letovicite (N3H13S2O8) was studied in r2SCAN + spin-orbit coupling, where its VB spin splitting equals 0.00 meV, its spin-splitting parameter α of the valence band equals 0.00 eV Å, its CB spin splitting equals 0.00 meV and its coefficient α of the linear-in-k spin splitting in the conduction band equals 0.00 eV Å.
C8H10I2 (space group #15) was studied in r2SCAN + spin-orbit coupling, where its VB spin splitting equals 0.00 meV, its spin-splitting parameter α of the valence band equals 0.00 eV Å, its CB spin splitting equals 0.00 meV and its coefficient α of the linear-in-k spin splitting in the conduction band equals 0.00 eV Å.
Tl2CaO4 (space group Cmcm) was studied in r2SCAN + spin-orbit coupling, where its VB spin splitting equals 0.00 meV, its spin-splitting parameter α of the valence band equals 0.00 eV Å, its CB spin splitting equals 0.00 meV and its coefficient α of the linear-in-k spin splitting in the conduction band equals 0.00 eV Å.
Mo2Tl3LiO8 (space group #186) was studied in r2SCAN + spin-orbit coupling, where its VB spin splitting equals 0.00 meV and its CB spin splitting equals 92 meV.
Within r2SCAN + spin-orbit coupling, C21H15BrN2S (space group #2) is found to have a VB spin splitting of 0.00 meV, a spin-splitting parameter α of the valence band of 0.00 eV Å, a CB spin splitting of 0.00 meV and a coefficient α of the linear-in-k spin splitting in the conduction band of 0.00 eV Å.
Within r2SCAN + spin-orbit coupling, TiRh3Na3S8 (space group #166) is found to have a VB spin splitting of 0.00 meV, a spin-splitting parameter α of the valence band of 0.00 eV Å, a CB spin splitting of 0.00 meV and a coefficient α of the linear-in-k spin splitting in the conduction band of 0.00 eV Å.
Within r2SCAN + spin-orbit coupling, Rb2KIF6 (space group P-1) is found to have a VB spin splitting of 0.00 meV, a spin-splitting parameter α of the valence band of 0.00 eV Å, a CB spin splitting of 0.00 meV and a coefficient α of the linear-in-k spin splitting in the conduction band of 0.00 eV Å.
Bi2Sr6PN (space group #14) was studied in r2SCAN + spin-orbit coupling, where its VB spin splitting equals 0.00 meV, its spin-splitting parameter α of the valence band equals 0.00 eV Å, its CB spin splitting equals 0.00 meV and its coefficient α of the linear-in-k spin splitting in the conduction band equals 0.00 eV Å.
Ba4As2S (space group Fd-3m) was studied in r2SCAN + spin-orbit coupling, where its VB spin splitting equals 0.00 meV, its spin-splitting parameter α of the valence band equals 0.00 eV Å, its CB spin splitting equals 0.00 meV and its coefficient α of the linear-in-k spin splitting in the conduction band equals 0.00 eV Å.
C4H5LiO2 (space group #15) was studied in r2SCAN + spin-orbit coupling, where its VB spin splitting equals 0.00 meV, its spin-splitting parameter α of the valence band equals 0.00 eV Å, its CB spin splitting equals 0.00 meV and its coefficient α of the linear-in-k spin splitting in the conduction band equals 0.00 eV Å.
Within r2SCAN + spin-orbit coupling, InSb4F13 (space group #82) is found to have a VB spin splitting of 0.00 meV, a CB spin splitting of 0.00 meV and a coefficient α of the linear-in-k spin splitting in the conduction band of 0.10 eV Å.
2H-AuAlO2 (space group P63/mmc) was studied in r2SCAN + spin-orbit coupling, where its VB spin splitting equals 0.00 meV, its spin-splitting parameter α of the valence band equals 0.00 eV Å, its CB spin splitting equals 0.00 meV and its coefficient α of the linear-in-k spin splitting in the conduction band equals 0.00 eV Å.
Within r2SCAN + spin-orbit coupling, PbSr4Cl10 (space group #87) is found to have a VB spin splitting of 0.00 meV, a spin-splitting parameter α of the valence band of 0.00 eV Å, a CB spin splitting of 0.00 meV and a coefficient α of the linear-in-k spin splitting in the conduction band of 0.00 eV Å.
Within r2SCAN + spin-orbit coupling, Rb4Br3F (space group #13) is found to have a VB spin splitting of 0.00 meV, a spin-splitting parameter α of the valence band of 0.00 eV Å, a CB spin splitting of 0.00 meV and a coefficient α of the linear-in-k spin splitting in the conduction band of 0.00 eV Å.
Within r2SCAN + spin-orbit coupling, HgBaO2 (space group #166) is found to have a VB spin splitting of 0.00 meV, a spin-splitting parameter α of the valence band of 0.00 eV Å, a CB spin splitting of 0.00 meV and a coefficient α of the linear-in-k spin splitting in the conduction band of 0.00 eV Å.
Within r2SCAN + spin-orbit coupling, Y3O4Br (space group Cmcm) is found to have a VB spin splitting of 0.00 meV, a spin-splitting parameter α of the valence band of 0.00 eV Å, a CB spin splitting of 0.00 meV and a coefficient α of the linear-in-k spin splitting in the conduction band of 0.00 eV Å.
AuCuTl2Cl6 (space group #139) was studied in r2SCAN + spin-orbit coupling, where its VB spin splitting equals 0.00 meV, its spin-splitting parameter α of the valence band equals 0.00 eV Å, its CB spin splitting equals 0.00 meV and its coefficient α of the linear-in-k spin splitting in the conduction band equals 0.00 eV Å.
Within r2SCAN + spin-orbit coupling, Bi2S3O12 (space group #15) is found to have a VB spin splitting of 0.00 meV, a spin-splitting parameter α of the valence band of 0.00 eV Å, a CB spin splitting of 0.00 meV and a coefficient α of the linear-in-k spin splitting in the conduction band of 0.00 eV Å.
Within r2SCAN + spin-orbit coupling, Pa2N3Cl (space group #12) is found to have a VB spin splitting of 0.00 meV, a spin-splitting parameter α of the valence band of 0.00 eV Å, a CB spin splitting of 0.00 meV and a coefficient α of the linear-in-k spin splitting in the conduction band of 0.00 eV Å.
Within r2SCAN + spin-orbit coupling, LiB6C (space group #38) is found to have a VB spin splitting of 0.00 meV and a CB spin splitting of 0.00 meV.
CH6LiN5O5 (space group #14) was studied in r2SCAN + spin-orbit coupling, where its VB spin splitting equals 0.00 meV, its spin-splitting parameter α of the valence band equals 0.00 eV Å, its CB spin splitting equals 0.00 meV and its coefficient α of the linear-in-k spin splitting in the conduction band equals 0.00 eV Å.
Within r2SCAN + spin-orbit coupling, ZnCdS2 (space group #26) is found to have a VB spin splitting of 0.00 meV and a CB spin splitting of 0.00 meV.
Within r2SCAN + spin-orbit coupling, K2Y4Cu4S9 (space group C2/m) is found to have a VB spin splitting of 0.00 meV, a spin-splitting parameter α of the valence band of 0.00 eV Å, a CB spin splitting of 0.00 meV and a coefficient α of the linear-in-k spin splitting in the conduction band of 0.00 eV Å.
MgTeF6 (space group #148) was studied in r2SCAN + spin-orbit coupling, where its VB spin splitting equals 0.00 meV, its spin-splitting parameter α of the valence band equals 0.00 eV Å, its CB spin splitting equals 0.00 meV and its coefficient α of the linear-in-k spin splitting in the conduction band equals 0.00 eV Å.